First-principles data

| crystal | space group | case | method | remark | result |
|---|---|---|---|---|---|
| Al12 V1 | #204 | - | TM | - | electronic density of states near the Fermi level (within about 0.4 eV) 0.531 states/eV per atom |
| Ni4Cu5Sn3 | P3m1 | +1% biaxial strain in the (11-20) plane, other dimensions held | GGA-PBEsol | - | electronic density of states near the Fermi level (within about 0.4 eV) 0.479 states/eV per atom; strain-induced change in total energy 2.830 meV/atom; mean biaxial stress (tension positive) 3.350 GPa |
| ordered GaSb0.5P0.5As | #156 | - | mTASK | - | electronic density of states near the Fermi level (within about 0.4 eV) 0.233 states/eV per atom |
| ordered ScRh2Sn0.5Ge0.5 | #129 | - | r2SCAN+rVV10 | doubtful | electronic density of states near the Fermi level (within about 0.4 eV) 0.298 states/eV per atom |
| Al6 Co5 | #71 | - | r²SCAN | - | electronic density of states near the Fermi level (within about 0.4 eV) 0.396 states/eV per atom |
| Se3 Te5 Ti3 W1 | #156 | - | TM | - | electronic density of states near the Fermi level (within about 0.4 eV) 0.480 states/eV per atom |
| Al1 As3 In2 | #63 | on the lattice of In2AlSb3 | r²SCAN | - | electronic density of states near the Fermi level (within about 0.4 eV) 0.474 states/eV per atom |
| Ti9Al3C2N | P-3m1 | - | GGA-PBEsol | - | electronic density of states near the Fermi level (within about 0.4 eV) 0.782 states/eV per atom |